Simulation summary

1. amorphous Al2O3 with 7.2 OH per nm², reaction [C6H6N]* + MoOF4 → F* + [C6H6N]MoOF3 at a full inhibitor layer of aniline (bound by aniline + OH* → C6H6N* + H2O; 4.5 per nm²), less one molecule per cell,, 1.11 nm² cell, gas at 10 Pa: transition-state theory on HSE06-D3(BJ)//r2SCAN+rVV10 (remark: not checked against measurements; from a constrained structure, not a true saddle; in the adsorbed product the ligand only bridges to the surface; its electronic state is in doubt; one patch of a glass that a learned potential made; the slab has a lower form; with estimated vibrations) log10(k_rev/s⁻¹) at 400 °C 11.5
2. the first transition state in the aqueous cleavage of the Si-O bond of Si(OSiH3)F2-OSiH3 (a cluster model of SiO2) by NH3, 3 further explicit waters, etchant at 1 mol/L, associative path; at this point: Si-N forms: B3LYP-D4/C-PCM distance between the central Si and the leaving O 1.598 Å, magnitude of the imaginary frequency ν‡ 49 cm⁻¹, d(Si–N) of the forming bond 2.730 Å, bond angle between the attacking and departing groups 81 deg
3. amorphous HfO2 with 6.7 OH per nm², H2O adsorbed on a full inhibitor layer of butylamine (bound by BuNH2 + OH* → C4H10N* + H2O; 4.2 per nm²), 1.19 nm² cell: transition-state theory on optB88-vdW//r2SCAN+rVV10 (remark: r2SCAN+rVV10 missed its lab check on layers' densities and losses; one patch of a glass that a learned potential made) Arrhenius activation energy Ea,des for desorption of the intact molecule, T = 250 °C 0.74 eV, common logarithm of k_des in s⁻¹ for the molecularly adsorbed species leaving intact at 150 °C 8.2, common logarithm of k_des in s⁻¹ for the molecularly adsorbed species leaving intact at 250 °C 9.8, common logarithm of k_des in s⁻¹ for the molecularly adsorbed species leaving intact at 350 °C 11.0, common logarithm of k_des in s⁻¹ for the molecularly adsorbed species leaving intact at 450 °C 11.8
4. 4H-silicon carbide, migration of the H interstitial, path: the lowest for long-range travel within one plane, charge +1: DFT-r2SCAN (remark: a rival form or path lies close; not checked against measurements) Em(ΔV/V0 = -1.5%, hydrostatic strain) 0.543 eV, Em(ΔV/V0 = +1.5%, hydrostatic strain) 0.575 eV, migration barrier Em (ε_biaxial = -2%, (001) plane) 0.486 eV, lowest migration barrier over all orientations with uniaxial stress along [100] giving -1% strain 0.515 eV, lowest migration barrier over all orientations with uniaxial stress along [100] giving +1% strain 0.588 eV
5. an isolated pair of neutral V and Cd atoms, lowest electronic state found: scalar-relativistic r2SCAN HOMO energy at 2 Å -3.32 eV, HOMO energy at 2.2 Å -3.65 eV, HOMO energy at 2.4 Å -3.60 eV, HOMO energy at 2.6 Å -3.49 eV
6. TS of the silylation WOCl₄(g) + SiHCl₃(g) → WO(SiCl₃)Cl₃(g) + HCl(g), singlet path: ωB97X-D3(BJ) magnitude of ν_imag 801 cm⁻¹, d(W–H) of the additional bond between the reactants 1.99 Å, Mayer bond order (MBO) of the additional W–H bond linking the reactants 0.18, Hirshfeld group charge Q of the atoms originating from the first reactant -0.04 e
7. amorphous InGaZnO4 (cooled at 270 K/ps), Zn atom (bonded to 3 O; 3.43 Å from the defect) at interstitial H (charge -1; as H on metal; nearest metals In at 1.7 Å, Zn at 3.0 Å, Ga at 3.2 Å, Zn at 3.4 Å and Zn at 3.5 Å): HSE06 on r2SCAN geometries (remark: such values missed their lab check; a learned potential made the glass; usually not the lowest form at this charge) ⁶⁷Zn NQCC (C_Q) 49.2 MHz
8. hafnon (hafnium orthosilicate), P_Si defect, charge -2, spin 1/2, about C1 symmetry: PBEsol on HSE06 geometries (remark: this charge is never the stable one) N↑ − N↓ summed over all Hf atoms 0.09 electrons, N↑ − N↓ summed over all O atoms 0.40 electrons, N↑ − N↓ summed over all P atoms 0.46 electrons, N↑ − N↓ summed over all Si atoms 0.05 electrons
9. the gas-phase dissociative ionization e⁻ + MoCl2Br3 → MoCl2Br2 + Br⁺ + 2 e⁻: B2GP-PLYP-D3(BJ)//ωB97X-D3(BJ) (remark: not checked against measurements) thermochemical onset at 0 K 13.18 eV
10. the gas-phase reaction W2Br10 → 2 WBr5: PBE0-D3(BJ) (remark: not checked against measurements; spin-orbit coupling is treated only roughly; a ground state's spin is unsure) dissociation enthalpy (T = 298 K) 65.9 kJ/mol, reaction entropy at 298 K and 1 bar 203 J/(mol K)
11. non-crystalline In–Ga–Zn oxide with [In]:[Ga]:[Zn] = 1:2:1, Ga atom (bonded to 4 O at 1.80 to 1.93 Å), defect-free, quenched sample 2: DFT-r2SCAN (remark: such values missed their lab check; a learned potential made the glass) ⁷¹Ga quadrupole coupling C_Q (eQV_zz/h) 20.2 MHz, asymmetry parameter of the nuclear quadrupole interaction 0.78
12. bare W(110), surface W atom (bonded to 10 W, and to In of the adsorbate; level with the adsorbate-free surface's top heavy atom; one of 4 alike) beside reacted InMe3 (split into CH3In (on W) and 2 × CH3 (on W)), coverage 0.88 per nm²: r2SCAN on r2SCAN+rVV10 geometries (remark: other products may be lower) Bader atomic charge q(W) in the electronic ground state -0.09 e, Bader charge on core-ionised W, counting the hole's positive charge -0.70 e, peak-to-peak variation of the initial-state tungsten 4f7/2 shift among like atoms 0.24 eV